Calculated properties

* N absorbed interstitially just under the Al-terminated NiAl(100) surface, the most weakly bound atom of an adsorbed layer of 10.6 N atoms/nm² (7 per cell), with the others left on the surface, most stable site up to 2.15 Å deep: r²SCAN+rVV10 on rescaled rev-vdW-DF2 geometries (remark: the same calculation in rev-vdW-DF2 missed its lab check on pure metals; metastable, as a structure with another adatom moved lies lower) energy relative to adsorbed N 1.98 eV